crystal & symmetry & case & functional & remark & result & measured \\
\hline
CSi3 & P3m1, #156 & (11-20) surface plane, 3.4 Å thick film & DFT-PBE & - & VBM depth below vacuum 4.60 eV & - \\
epsilon-titanium dihydride & I4/mmm, #139 & - & DFT (LDA) & - & theoretical E_gap 0.00 eV & TiH2 (phase not stated): band gap 0 eV (a metal, no gap) \\
W4S5Te3 & Pm & neutral Te vacancy (site 1 of 3), 24-atom cell & PBE+D3(BJ) & - & average nearest-neighbor outward relaxation at the defect site -0.128 Å; largest atomic shift in the host crystal 0.169 Å & - \\
GaAl3PSb2As & Pm & Te substituting for Sb (next to 4 Al), 1 in 8 & SCAN & doubtful: it includes the strain energy of another functional's geometry & substitution energy 0.32 eV & - \\
θ-aluminium oxide & C2/m, #12 & (100) surface plane, 11.5 Å thick film & HSEsol & - & conduction band minimum below the vacuum level 2.13 eV & Al2O3 (phase not stated): electron affinity 1.92 eV \\
ZrTiPt2Si2 & Pmn21 & (100) surface, 3.9 Å film & PET-OMat-S (machine-learned potential) & - & surface energy σ 2.03 J m⁻² & - \\
hafnium dioxide & - & film, in (010) orientation,, around 8 Å in thickness & HSE06@PBE & - & theoretical minimum vertical band gap 3.348 eV & - \\
MgO2Zn & R3m, #160 & (11-20) surface plane, 4.8 Å thick film & r²SCAN+rVV10 & - & surface energy σ 1.51 J m⁻² & - \\
chromium metal & - & film, in (111) orientation,, ~11 Å thick, outermost Cr replaced by Fe & DFT-PBEsol & doubtful & ⟨d_NN⟩ 2.353 Å; z_max − z_min of the atomic positions 10.25 Å; nearest-neighbour distance from a substitution site to the rest of the slab 2.271 Å & - \\
Cd4S3Se & P3m1, #156 & neutral Se antisite on the S site (SeS) (site 1 of 3), 32-atom supercell, elemental reference states & DFT-PBEsol & - & defect formation enthalpy ΔH_f 0.18 eV & - \\
ilmenite magnesium metastannate & - & (0001) surface plane, 4.7 Å thick film & DFT (LDA) & - & conduction band minimum below the vacuum level 2.56 eV & - \\
AsCe2N & R-3m, #166 & - & PET-OMat-S (machine-learned potential) & - & elastic stiffness c44 66.19 GPa; ν_VRH 0.285; longitudinal acoustic velocity (polycrystalline average) 4.665 km/s; v_t (polycrystal) 2.559 km/s; Θ_D (elastic) 309.6 K & - \\